DFT results

Co2ZnSn in P4/mmm, (110) surface, 4.3 Å film
functional: MACE-MPA-0 (machine-learned potential)
surface energy γ: 1.02 J/m^2

orthorhombic intermetallic TaW (110) in Cmme, 7.9 Å thin film
functional: PET-OMAD-S (machine-learned potential)
surface energy γ: 3.27 J/m^2

cubic molybdenum gallium sulfide Mo₄GaS₈ (001) in F4̄3m, 4.9 Å thin film
functional: CHGNet 0.3.0 (machine-learned potential)
surface energy γ: 0.24 J/m^2

orthorhombic tantalum niobium carbide Ta₂NbC₃ (010) in Immm, 6.7 Å thin film
functional: PBE
remark: doubtful: it includes the strain energy of another functional's geometry
surface energy γ: 1.55 J/m^2

HfO2 in P42/nmc, (100) surface, 9.0 Å film
functional: revPBE
surface energy γ: 1.36 J/m^2

orthorhombic tin platinum sulfide SnPtS₄ (110) in Imma, 5.1 Å thin film
functional: LDA
remark: doubtful: it includes the strain energy of another functional's geometry
surface energy γ: 0.69 J/m^2

PbSnSe2 in R-3m, (11-20) surface, 8.7 Å film
functional: PET-OMAD-S (machine-learned potential)
surface energy γ: 0.31 J/m^2

monoclinic zirconium vanadium selenide ZrVSe₄ (010) in Pc, 6.3 Å thin film
functional: MACE-MPA-0 (machine-learned potential)
surface energy γ: 0.43 J/m^2

trigonal BeZn₃S₃Se (112̄0) in P3m1, 5.6 Å thin film
functional: PET-OMat-S (machine-learned potential)
surface energy γ: 0.31 J/m^2

L11 PtCu (101̄0), 6.3 Å thin film
functional: LDA
remark: doubtful: it includes the strain energy of another functional's geometry
surface energy γ: 2.64 J/m^2

trigonal SrAlGeH (112̄0) in P3m1, 8.5 Å thin film
functional: PBE
remark: doubtful: it includes the strain energy of another functional's geometry
surface energy γ: 0.81 J/m^2

Ni2GeSi in P21, (001) surface, 13.8 Å film
functional: PBE
remark: doubtful: it includes the strain energy of another functional's geometry
surface energy γ: 0.60 J/m^2